Computed values

We ran r²SCAN on Y3Sc4Se8 [C2/m] and found that its electrons per atom (filled shells, Y 4d) is 2.1, its electrons per atom (filled shells, Sc 3d) is 1.8, its band centre from the Fermi level (filled shells, Sc 3d) is -3.27 eV, its electrons per atom (filled shells, Se 4p) is 4.7 and its band centre from the Fermi level (filled shells, Se 4p) is -4.79 eV.

We ran r²SCAN on PbTi4(PO4)6 [No. 148] and found that its electrons per atom (filled shells, P 3p) is 1.0, its band centre from the valence band top (filled shells, P 3p) is -5.07 eV, its electrons per atom (filled shells, O 2p) is 5.0 and its band centre from the valence band top (filled shells, O 2p) is -2.77 eV.

We ran r²SCAN+U on TiWO4 [No. 65] and found that its electrons per atom (filled shells, Ti 3d) is 1.8, its band centre from the valence band top (filled shells, Ti 3d) is -5.46 eV, its electrons per atom (filled shells, W 5d) is 3.5, its band centre from the valence band top (filled shells, W 5d) is -4.33 eV, its electrons per atom (filled shells, O 2p) is 4.9 and its band centre from the valence band top (filled shells, O 2p) is -4.87 eV.

When Zr6TiIn [No. 123] is calculated with r²SCAN, the electrons per atom (filled shells, Zr 4d) is 3.1, the band centre from the Fermi level (filled shells, Zr 4d) is -1.40 eV, the electrons per atom (filled shells, Ti 3d) is 2.7, the band centre from the Fermi level (filled shells, Ti 3d) is -1.14 eV, the electrons per atom (filled shells, In 5s) is 1.1 and the band centre from the Fermi level (filled shells, In 5s) is -6.19 eV.

We ran r²SCAN on LuAuSi [No. 187] and found that its electrons per atom (filled shells, Si 3p) is 3.1 and its band centre from the Fermi level (filled shells, Si 3p) is -4.04 eV.

When Zr4MnN2 [No. 63] is calculated with r²SCAN, the electrons per atom (filled shells, Zr 4d) is 2.8, the band centre from the Fermi level (filled shells, Zr 4d) is -2.30 eV, the electrons per atom (filled shells, Mn 3d) is 5.6, the band centre from the Fermi level (filled shells, Mn 3d) is -2.51 eV, the electrons per atom (filled shells, N 2p) is 4.1 and the band centre from the Fermi level (filled shells, N 2p) is -4.67 eV.

We ran r²SCAN on Fe4ZnAl [Cmcm] and found that its electrons per atom (filled shells, Fe 3d) is 6.8, its band centre from the Fermi level (filled shells, Fe 3d) is -2.54 eV, its electrons per atom (filled shells, Zn 3d) is 9.9, its band centre from the Fermi level (filled shells, Zn 3d) is -7.63 eV, its electrons per atom (filled shells, Al 3p) is 2.9 and its band centre from the Fermi level (filled shells, Al 3p) is -3.79 eV.

When HfCuGe [No. 62] is calculated with r²SCAN, the electrons per atom (filled shells, Hf 5d) is 3.2, the band centre from the Fermi level (filled shells, Hf 5d) is -2.63 eV, the electrons per atom (filled shells, Cu 3d) is 9.7, the band centre from the Fermi level (filled shells, Cu 3d) is -3.93 eV, the electrons per atom (filled shells, Ge 4s) is 1.3 and the band centre from the Fermi level (filled shells, Ge 4s) is -9.79 eV.

We ran r²SCAN on Zr4C2Bi [No. 166] and found that its electrons per atom (filled shells, Bi 6p) is 3.5 and its band centre from the Fermi level (filled shells, Bi 6p) is -3.66 eV.

We ran r²SCAN on ScMgAg3 [Cmcm] and found that its electrons per atom (filled shells, Sc 3d) is 2.0, its band centre from the Fermi level (filled shells, Sc 3d) is -1.75 eV, its electrons per atom (filled shells, Ag 4d) is 9.8 and its band centre from the Fermi level (filled shells, Ag 4d) is -5.19 eV.

We ran r²SCAN+rVV10 on C18H16FNO [No. 4] and found that its electrons per atom (filled shells, N 2p) is 3.2, its band centre from the valence band top (filled shells, N 2p) is -4.22 eV, its electrons per atom (filled shells, F 2p) is 5.2 and its band centre from the valence band top (filled shells, F 2p) is -5.92 eV.

We ran r²SCAN+U on Cu2SnV3(PO4)6 [No. 1] and found that its electrons per atom (filled shells, Cu 3d) is 9.5, its band centre from the valence band top (filled shells, Cu 3d) is -1.51 eV, its electrons per atom (filled shells, Sn 5s) is 0.6, its band centre from the valence band top (filled shells, Sn 5s) is -10.33 eV, its electrons per atom (filled shells, Sn 5p) is 0.9 and its band centre from the valence band top (filled shells, Sn 5p) is -7.77 eV.

When Sc4CoCu2Al [R-3m] is calculated with r²SCAN, the electrons per atom (filled shells, Al 3p) is 2.8 and the band centre from the Fermi level (filled shells, Al 3p) is -2.20 eV.

When SnBi [No. 44] is calculated with r²SCAN+rVV10, the electrons per atom (filled shells, Bi 6p) is 3.1 and the band centre from the Fermi level (filled shells, Bi 6p) is -2.88 eV.

We ran r²SCAN+U on HoCu3Fe4O12 [No. 204] and found that its electrons per atom (filled shells, Ho 5d) is 1.1, its band centre from the valence band top (filled shells, Ho 5d) is -3.24 eV, its electrons per atom (filled shells, Cu 3d) is 9.1, its band centre from the valence band top (filled shells, Cu 3d) is -3.96 eV, its electrons per atom (filled shells, Fe 3d) is 5.6 and its band centre from the valence band top (filled shells, Fe 3d) is -5.52 eV.

When Ni3Au3Te8 [No. 166] is calculated with r²SCAN+rVV10, the electrons per atom (filled shells, Ni 3d) is 8.8, the band centre from the Fermi level (filled shells, Ni 3d) is -2.55 eV, the electrons per atom (filled shells, Au 5d) is 9.6, the band centre from the Fermi level (filled shells, Au 5d) is -4.91 eV, the electrons per atom (filled shells, Te 5s) is 1.9 and the band centre from the Fermi level (filled shells, Te 5s) is -11.96 eV.

When Y2InN [Cmcm] is calculated with r²SCAN, the electrons per atom (filled shells, N 2p) is 4.1 and the band centre from the Fermi level (filled shells, N 2p) is -3.70 eV.

We ran r²SCAN+rVV10 on BaCeAlS4 [No. 11] and found that its electrons per atom (filled shells, S 3p) is 4.9 and its band centre from the valence band top (filled shells, S 3p) is -3.05 eV.

When Chevrel phase TbMo6Se8 is calculated with r²SCAN, the electrons per atom (filled shells, Tb 5d) is 1.8, the electrons per atom (filled shells, Mo 4d) is 5.2, the band centre from the Fermi level (filled shells, Mo 4d) is -2.46 eV, the electrons per atom (filled shells, Se 4p) is 4.4 and the band centre from the Fermi level (filled shells, Se 4p) is -3.58 eV.

We ran r²SCAN on Ba2Ag4In3Sn [No. 115] and found that its electrons per atom (filled shells, In 5p) is 2.6, its band centre from the Fermi level (filled shells, In 5p) is -2.06 eV, its electrons per atom (filled shells, Sn 5s) is 1.6, its band centre from the Fermi level (filled shells, Sn 5s) is -7.08 eV, its electrons per atom (filled shells, Sn 5p) is 3.1 and its band centre from the Fermi level (filled shells, Sn 5p) is -2.31 eV.

When C9H6BrNO [No. 14] is calculated with r²SCAN+rVV10, the electrons per atom (filled shells, N 2p) is 3.3, the band centre from the valence band top (filled shells, N 2p) is -3.52 eV, the electrons per atom (filled shells, Br 4p) is 5.0 and the band centre from the valence band top (filled shells, Br 4p) is -2.28 eV.

We ran r²SCAN on Th2Ga [No. 140] and found that its electrons per atom (filled shells, Ga 4p) is 2.0 and its band centre from the Fermi level (filled shells, Ga 4p) is -1.77 eV.

We ran r²SCAN+rVV10 on C14H26N2O10 [No. 1] and found that its electrons per atom (filled shells, C 2p) is 2.6, its band centre from the valence band top (filled shells, C 2p) is -5.22 eV, its electrons per atom (filled shells, H 1s) is 0.6, its band centre from the valence band top (filled shells, H 1s) is -5.50 eV, its electrons per atom (filled shells, O 2p) is 4.7 and its band centre from the valence band top (filled shells, O 2p) is -3.16 eV.

We ran r²SCAN on Ba3Al(BO3)3 [No. 148] and found that its electrons per atom (filled shells, Ba 5p) is 5.9, its band centre from the valence band top (filled shells, Ba 5p) is -10.58 eV, its electrons per atom (filled shells, Al 3p) is 0.7, its band centre from the valence band top (filled shells, Al 3p) is -4.74 eV, its electrons per atom (filled shells, B 2p) is 1.1 and its band centre from the valence band top (filled shells, B 2p) is -4.20 eV.

We ran r²SCAN+rVV10 on C20H42S2 [No. 2] and found that its electrons per atom (filled shells, C 2p) is 3.2, its electrons per atom (filled shells, H 1s) is 0.7, its band centre from the valence band top (filled shells, H 1s) is -4.96 eV, its electrons per atom (filled shells, S 3p) is 4.4 and its band centre from the valence band top (filled shells, S 3p) is -2.49 eV.

We ran r²SCAN on Zr6IrSn2 [P-62m] and found that its electrons per atom (filled shells, Zr 4d) is 3.1, its band centre from the Fermi level (filled shells, Zr 4d) is -1.63 eV, its electrons per atom (filled shells, Ir 5d) is 7.8, its band centre from the Fermi level (filled shells, Ir 5d) is -3.38 eV, its electrons per atom (filled shells, Sn 5s) is 1.3 and its band centre from the Fermi level (filled shells, Sn 5s) is -7.84 eV.

We ran r²SCAN on SmAuAs2 [No. 64] and found that its electrons per atom (filled shells, Sm 5d) is 2.2, its electrons per atom (filled shells, Au 5d) is 9.7, its band centre from the Fermi level (filled shells, Au 5d) is -4.56 eV, its electrons per atom (filled shells, As 4s) is 1.6, its band centre from the Fermi level (filled shells, As 4s) is -10.92 eV and its electrons per atom (filled shells, As 4p) is 3.6.

When K2Pt(CN)6 [No. 162] is calculated with r²SCAN, the electrons per atom (filled shells, N 2p) is 3.6 and the band centre from the valence band top (filled shells, N 2p) is -0.95 eV.

When ZnIrAsO6 [No. 163] is calculated with r²SCAN, the electrons per atom (filled shells, Zn 3d) is 9.9, the band centre from the Fermi level (filled shells, Zn 3d) is -5.39 eV, the electrons per atom (filled shells, Ir 5d) is 6.4, the band centre from the Fermi level (filled shells, Ir 5d) is -4.24 eV, the electrons per atom (filled shells, As 4s) is 0.7 and the band centre from the Fermi level (filled shells, As 4s) is -10.27 eV.

We ran r²SCAN on Y4PtSe3 [No. 65] and found that its electrons per atom (filled shells, Y 4d) is 2.1, its band centre from the Fermi level (filled shells, Y 4d) is -3.16 eV, its electrons per atom (filled shells, Pt 5d) is 8.9, its band centre from the Fermi level (filled shells, Pt 5d) is -3.68 eV, its electrons per atom (filled shells, Se 4p) is 4.7 and its band centre from the Fermi level (filled shells, Se 4p) is -4.68 eV.

When Tutton salt Rb2Co(SO4)2·6H2O is calculated with r²SCAN+U, the electrons per atom (filled shells, Rb 4p) is 6.0, the band centre from the valence band top (filled shells, Rb 4p) is -8.96 eV, the electrons per atom (filled shells, Co 3d) is 7.2, the band centre from the valence band top (filled shells, Co 3d) is -1.93 eV, the electrons per atom (filled shells, H 1s) is 0.4 and the band centre from the valence band top (filled shells, H 1s) is -7.60 eV.

We ran r²SCAN+rVV10 on SnCl4·8H2O [C2/c] and found that its electrons per atom (filled shells, H 1s) is 0.4, its band centre from the valence band top (filled shells, H 1s) is -6.47 eV, its electrons per atom (filled shells, Cl 3p) is 5.5 and its band centre from the valence band top (filled shells, Cl 3p) is -0.93 eV.